{"formula": "Mg2Sn3O8", "sg": "P63mc", "xc": "Boltzmann equation in the hybrid HSE06", "relative weight of the Wigner coherence term in κ_lat at room temperature (BTE with the HSE06 hybrid functional) [%]": 3.46, "HSE06 anisotropy ratio (max/min) of the lattice thermal conductivity at room temperature": 2.07, "smallest principal value of the lattice thermal conductivity tensor at room temperature (HSE06) [W/m·K]": 6.70, "HSE06 average phonon linewidth-to-frequency ratio at room temperature [%]": 1.3, "average κ_L at room temperature (HSE06, BTE) [W/m·K]": 11.50}
{"formula": "tetragonal Ba3Sc2O7", "sg": "I4/mmm, tetragonal", "xc": "r2SCAN meta-GGA", "bulk modulus [GPa]": 107}